First-principles data

* Zn7S5Te2 (#8), neutral zinc-site vacancy (site 3 of 7), 28-atom supercell: DFT-r2SCAN (remark: doubtful: the moment doesn't fit the electron count, so bands are partly filled on this k-mesh) total spin magnetic moment of the cell 1.238 μ_B, highest spin magnetic moment among all atomic sites 0.312 μ_B
* α-quartz SiO2, silicon-site rhenium, on 1 of 9 sublattice sites: DFT-r2SCAN total spin magnetic moment of the cell 1 μ_B
* two-layer pseudowollastonite (CaSiO3), silicon-site niobium (site 1 of 2), on 1 of 6 sublattice sites: DFT-PBEsol total spin magnetic moment of the cell 1 μ_B
* In2ZrF6 (#12), fluorine-site oxygen (site 1 of 2), on 1 of 18 sublattice sites: DFT-PBEsol total spin magnetic moment of the cell 1 μ_B, highest spin magnetic moment among all atomic sites 0.127 μ_B
* CaPS3, neutral phosphorus-site vacancy in a sheet, 40-atom supercell: DFT-r2SCAN total spin magnetic moment of the cell 1 μ_B, highest spin magnetic moment among all atomic sites 0.188 μ_B
* CsCl-type CoAl, aluminum-site hafnium, Hf doping level: 12.5%: DFT-r2SCAN (remark: doubtful) total spin magnetic moment of the cell 1.925 μ_B
* HfSn3S5Se3 (Pm), Bi substituting for Sn (site 2 of 3), 1 in 9: r²SCAN+D3(BJ) (remark: doubtful) total spin magnetic moment of the cell 0.500 μ_B, highest spin magnetic moment among all atomic sites 0.057 μ_B
* Ga2Si2O7 (C2/m), Zn substituting for Ga, 1 in 8: WC total spin magnetic moment of the cell 0.991 μ_B, highest spin magnetic moment among all atomic sites 0.106 μ_B
* K2MnGeF6 (#148), germanium-site silver, on 1 of 4 sublattice sites: r²SCAN+rVV10 total spin magnetic moment of the cell 19 μ_B, highest spin magnetic moment among all atomic sites 4.301 μ_B
* HfCoAl2 (P4/mmm), neutral Co interstitial, 32-atom cell: DFT-HSE06 (remark: doubtful) total spin magnetic moment of the cell 7.783 μ_B
* CsFeS2O8 (#147), oxygen-site nitrogen (2-fold site), N doping level: 12.5%: DFT-r2SCAN (remark: not the ground state) total spin magnetic moment of the cell 4 μ_B, highest spin magnetic moment among all atomic sites 3.566 μ_B
* CoCuF6 (#12), copper-site cadmium, on 1 of 4 sublattice sites: r²SCAN+rVV10 total spin magnetic moment of the cell 23 μ_B, highest spin magnetic moment among all atomic sites 3.354 μ_B
* full-Heusler FeCo2Ga, iron-site manganese, on 1 of 8 sublattice sites: DFT-r2SCAN (remark: doubtful) total spin magnetic moment of the cell 41.44 μ_B
* Rb3PtH5 (#127), neutral rubidium-site vacancy (8-fold site), 36-atom supercell: vdW-DF-cx (remark: doubtful: the moment doesn't fit the electron count, so bands are partly filled on this k-mesh) total spin magnetic moment of the cell 0.840 μ_B, highest spin magnetic moment among all atomic sites 0.191 μ_B
* pyrite-type MgO2, magnesium-site indium, In doping level: 6.25%: DFT-r2SCAN total spin magnetic moment of the cell 1 μ_B, highest spin magnetic moment among all atomic sites 0.462 μ_B
* CaAg2GeF8 (Cmmm), neutral F vacancy (3-fold site), 24-atom cell: N12 (remark: doubtful) total spin magnetic moment of the cell 0.000 μ_B, highest spin magnetic moment among all atomic sites 0.000 μ_B
* Fr2CuF5 (#123), fluorine-site oxygen (5-fold site), O doping level: 20%: DFT-r2SCAN (remark: doubtful: the k-mesh, or the interpolation on it, may be too coarse) total spin magnetic moment of the cell 2.338 μ_B, highest spin magnetic moment among all atomic sites 0.936 μ_B
* ordered In1.5Ga0.5O3 (#148), gallium-site zinc (site 2 of 2), on 1 of 4 sublattice sites: DFT (LDA) total spin magnetic moment of the cell 1 μ_B, highest spin magnetic moment among all atomic sites 0.111 μ_B
* ScTeI (#156), neutral tellurium-on-iodine antisite, 27-atom supercell: r²SCAN+D3(BJ) (remark: doubtful) total spin magnetic moment of the cell 0.204 μ_B, highest spin magnetic moment among all atomic sites 0.038 μ_B
* Tl2InBiBr6 (#146), thallium-site cadmium (site 2 of 2), on 1 of 8 sublattice sites: vdW-DF-C09 total spin magnetic moment of the cell 1 μ_B, highest spin magnetic moment among all atomic sites 0.487 μ_B
* LaSc2BiO6 (#25), neutral fluorine at an interstitial site, 30-atom supercell: DFT (LDA) total spin magnetic moment of the cell 0.951 μ_B, highest spin magnetic moment among all atomic sites 0.158 μ_B
* ordered GaSe0.625S0.375 (#156), gallium-site germanium (site 2 of 8), on 1 of 24 sublattice sites: HSE06+D3(BJ) (remark: doubtful) total spin magnetic moment of the cell 1 μ_B
* MoSSe, sulfur-site phosphorus in a sheet, on 1 of 12 sublattice sites: DFT-PBEsol total spin magnetic moment of the cell 1 μ_B, highest spin magnetic moment among all atomic sites 0.246 μ_B
* Eu2SiS4 (#11), europium-site lutetium (site 2 of 2), Lu doping level: 12.5%: SOGGA (remark: doubtful) total spin magnetic moment of the cell 48.96 μ_B, highest spin magnetic moment among all atomic sites 6.623 μ_B
* melilite-type K2CoV2O7, oxygen-site fluorine (next to 2 V), on 1 of 14 sublattice sites: DFT-r2SCAN total spin magnetic moment of the cell 7 μ_B, highest spin magnetic moment among all atomic sites 2.499 μ_B
* GaAl4P2Sb3 (Imm2), neutral Sb vacancy (next to 4 Al), 30-atom cell: DFT (LDA) (remark: doubtful) total spin magnetic moment of the cell 0.112 μ_B, highest spin magnetic moment among all atomic sites 0.014 μ_B
* Rb3CrH6 (#225), neutral rubidium-site vacancy (12-fold site), 40-atom supercell: DFT (LDA) total spin magnetic moment of the cell 11 μ_B, highest spin magnetic moment among all atomic sites 2.677 μ_B
* Al3P2As (P-4m2), neutral Al-on-As antisite, 48-atom cell: mTASK (remark: doubtful) total spin magnetic moment of the cell 2.014 μ_B
* FrAuCl3 (#139), chlorine-site tellurium (site 1 of 2), on 1 of 24 sublattice sites: M08-HX total spin magnetic moment of the cell 1 μ_B, highest spin magnetic moment among all atomic sites 0.601 μ_B
* P2S5 (#15), phosphorus-site germanium, on 1 of 8 sublattice sites: vdW-DF2 total spin magnetic moment of the cell 1.002 μ_B, highest spin magnetic moment among all atomic sites 0.332 μ_B
* MoSeTe (#44), selenium-site bismuth (site 2 of 2), on 1 of 8 sublattice sites: DFT-HSE06 (remark: doubtful: the run may have ended in a false, metastable or unconverged electronic or spin state) total spin magnetic moment of the cell 0.500 μ_B, highest spin magnetic moment among all atomic sites 0.180 μ_B
* titanite-type CaGe2O5 (#15), germanium-site iron (6-fold site), on 1 of 8 sublattice sites: mBEEF total spin magnetic moment of the cell 4 μ_B, highest spin magnetic moment among all atomic sites 3.277 μ_B